r2SCAN + spin-orbit coupling predicts that WC-type NNb in P-6m2 (r2SCAN structure) has a ρ₀λ product along a (constant mean free path approximation) of 84.3 ×10⁻¹⁶ Ω m², a c-axis ρ₀λ figure of merit in the constant-mean-free-path approximation of 121 ×10⁻¹⁶ Ω m² and a ρ0λ from the directionally averaged conductivity in the constant-mean-free-path approximation of 93.8 ×10⁻¹⁶ Ω m².
LAK predicts that hexagonal AlGeSr in P-6m2 (r2SCAN structure) (remark: the lattice has imaginary phonons at 295 K in one or more functionals) has a ρ₀λ product along a (constant mean free path approximation) of 17.7 ×10⁻¹⁶ Ω m², a c-axis ρ₀λ figure of merit in the constant-mean-free-path approximation of 27.1 ×10⁻¹⁶ Ω m² and a ρ0λ from the directionally averaged conductivity in the constant-mean-free-path approximation of 20.0 ×10⁻¹⁶ Ω m².
DFT-r2SCAN predicts that orthorhombic C2NiY in Amm2 (r2SCAN structure, axes a < b < c) (remark: the lattice has imaginary phonons at 295 K in one or more functionals) has a ρ₀λ product along a (constant mean free path approximation) of 10.3 ×10⁻¹⁶ Ω m², a ρ₀λ product along b (constant mean free path approximation) of 34.2 ×10⁻¹⁶ Ω m², a c-axis ρ₀λ figure of merit in the constant-mean-free-path approximation of 62.6 ×10⁻¹⁶ Ω m² and a ρ0λ from the directionally averaged conductivity in the constant-mean-free-path approximation of 21.0 ×10⁻¹⁶ Ω m².
LAK gives LaPtAl in Pnma (r2SCAN structure, axes b < a < c) a ρ₀λ product along a (constant mean free path approximation) of 27.3 ×10⁻¹⁶ Ω m², a ρ₀λ product along b (constant mean free path approximation) of 28.6 ×10⁻¹⁶ Ω m², a c-axis ρ₀λ figure of merit in the constant-mean-free-path approximation of 41.1 ×10⁻¹⁶ Ω m² and a ρ0λ from the directionally averaged conductivity in the constant-mean-free-path approximation of 31.3 ×10⁻¹⁶ Ω m².
DFT-PBEsol predicts that orthorhombic RhTaTe4 in Pmn21 (r2SCAN structure, axes a < b < c) (remark: without dispersion, so weakly bound layers or chains may lie too far apart) has a ρ₀λ product along a (constant mean free path approximation) of 77.1 ×10⁻¹⁶ Ω m², a ρ₀λ product along b (constant mean free path approximation) of 285 ×10⁻¹⁶ Ω m², a c-axis ρ₀λ figure of merit in the constant-mean-free-path approximation of 243 ×10⁻¹⁶ Ω m² and a ρ0λ from the directionally averaged conductivity in the constant-mean-free-path approximation of 146 ×10⁻¹⁶ Ω m².
DFT-PBEsol gives monoclinic C4RuSc3 in C2/m (r2SCAN structure, axes b < c < a) a ρ0λ from the directionally averaged conductivity in the constant-mean-free-path approximation of 25.2 ×10⁻¹⁶ Ω m².
DFT-HSE06 gives orthorhombic Al4NiY in Cmcm (r2SCAN structure, axes a < c < b) a ρ₀λ product along a (constant mean free path approximation) of 12.2 ×10⁻¹⁶ Ω m², a ρ₀λ product along b (constant mean free path approximation) of 32.4 ×10⁻¹⁶ Ω m², a c-axis ρ₀λ figure of merit in the constant-mean-free-path approximation of 14.4 ×10⁻¹⁶ Ω m² and a ρ0λ from the directionally averaged conductivity in the constant-mean-free-path approximation of 16.5 ×10⁻¹⁶ Ω m².
DFT-r2SCAN gives orthorhombic IrLuSi in Pnma (r2SCAN structure, axes b < a < c) a ρ₀λ product along a (constant mean free path approximation) of 45.0 ×10⁻¹⁶ Ω m², a ρ₀λ product along b (constant mean free path approximation) of 24.7 ×10⁻¹⁶ Ω m², a c-axis ρ₀λ figure of merit in the constant-mean-free-path approximation of 31.2 ×10⁻¹⁶ Ω m² and a ρ0λ from the directionally averaged conductivity in the constant-mean-free-path approximation of 31.6 ×10⁻¹⁶ Ω m².
DFT-HSE06 predicts that TiRh3 in Pm-3m (r2SCAN structure) has a ρλ at constant λ of 7.84 ×10⁻¹⁶ Ω m².
DFT-HSE06 gives LaZn2 in Imma (r2SCAN structure, axes a < c < b) a ρ₀λ product along a (constant mean free path approximation) of 14.7 ×10⁻¹⁶ Ω m², a ρ₀λ product along b (constant mean free path approximation) of 13.1 ×10⁻¹⁶ Ω m², a c-axis ρ₀λ figure of merit in the constant-mean-free-path approximation of 16.3 ×10⁻¹⁶ Ω m² and a ρ0λ from the directionally averaged conductivity in the constant-mean-free-path approximation of 14.6 ×10⁻¹⁶ Ω m².
LAK predicts that NiRhP in P4/nmm (r2SCAN structure) has a ρ₀λ product along a (constant mean free path approximation) of 30.8 ×10⁻¹⁶ Ω m², a c-axis ρ₀λ figure of merit in the constant-mean-free-path approximation of 34.5 ×10⁻¹⁶ Ω m² and a ρ0λ from the directionally averaged conductivity in the constant-mean-free-path approximation of 31.9 ×10⁻¹⁶ Ω m².
DFT-HSE06 predicts that Heusler AlPd2Zr in Fm-3m (remark: not checked against measurements; the lattice has imaginary phonons at 295 K in one or more functionals) has a ρλ at constant λ of 11.5 ×10⁻¹⁶ Ω m².
r2SCAN + spin-orbit coupling gives hexagonal AuSnY in P63mc (r2SCAN structure) a ρ₀λ product along a (constant mean free path approximation) of 104 ×10⁻¹⁶ Ω m², a c-axis ρ₀λ figure of merit in the constant-mean-free-path approximation of 197 ×10⁻¹⁶ Ω m² and a ρ0λ from the directionally averaged conductivity in the constant-mean-free-path approximation of 123 ×10⁻¹⁶ Ω m².
r2SCAN + spin-orbit coupling gives β1-NiZn in P4/mmm (remark: not checked against measurements) a ρ₀λ product along a (constant mean free path approximation) of 13.6 ×10⁻¹⁶ Ω m², a c-axis ρ₀λ figure of merit in the constant-mean-free-path approximation of 6.32 ×10⁻¹⁶ Ω m² and a ρλ averaged over directions at constant λ of 9.83 ×10⁻¹⁶ Ω m².
r2SCAN + spin-orbit coupling predicts that hexagonal Pt3Tl2 in P63/mmc (r2SCAN structure) has a ρ₀λ product along a (constant mean free path approximation) of 102 ×10⁻¹⁶ Ω m², a c-axis ρ₀λ figure of merit in the constant-mean-free-path approximation of 104 ×10⁻¹⁶ Ω m² and a ρ0λ from the directionally averaged conductivity in the constant-mean-free-path approximation of 103 ×10⁻¹⁶ Ω m².
LAK gives NaCl-type BiLu (r2SCAN structure) (remark: without dispersion, so weakly bound layers or chains may lie too far apart) a ρλ at constant λ of 63.5 ×10⁻¹⁶ Ω m².